- 4H-SiC, Al_{Si}–B_{Si} pair, 4H polytype, charge -1, spin 1/2, on the hexagonal site of Si and the quasi-cubic site of Si, about Cs symmetry, nucleus: C with 4 Si at 1.88 to 1.89 Å, 2.95 Å from the atom with the most spin: HSE06 smallest-magnitude principal value of the ¹³C hyperfine tensor 9.34 MHz, ¹³C hyperfine principal value A_2 (intermediate in magnitude) 9.61 MHz, largest-magnitude principal value of the ¹³C hyperfine tensor 21.5 MHz, core spin-polarisation contribution to the ¹³C Fermi contact term -4.04 MHz